First-principles data

| Formula | Symmetry | System | Theory | Remark | Surface energy [J/m²] |
|---|---|---|---|---|---|
| Ag3Cu2(101) surface | P4/nmm, no. 129 | 11.2 Å film | r2SCAN+D3(BJ)-ATM | - | 1.5 |
| Rh2Co3(101) surface | I4/mmm, no. 139 | 10.3 Å film | WC | doubtful: it includes the strain energy of another functional's geometry | 2.9 |
| Ga5P4Sb(100) surface | I-4, no. 82 | 17.6 Å film | r2SCAN meta-GGA | - | 1.1 |
| VPd(100) surface | Pnma, no. 62 | 13.8 Å film | HSE06 hybrid DFT | doubtful: it includes the strain energy of another functional's geometry | -0.1 |
| TiNi3Zn2(10-10) surface | P-3m1, no. 164 | 10.6 Å film | MACE-MPA-0 (machine-learned potential) | - | 1.8 |
| Y5PtAu4(101) surface | P4/mmm, no. 123 | 13.9 Å film | DFT (PBEsol) | - | 1.4 |
| HfRh3Ge2(10-10) surface | P6_3/mmc, no. 194 | 11.0 Å film | HSE06 hybrid DFT | doubtful: it includes the strain energy of another functional's geometry | 2.0 |
| θ-CuGa2(001) surface | - | 5.8 Å film | r2SCAN meta-GGA | - | 1.0 |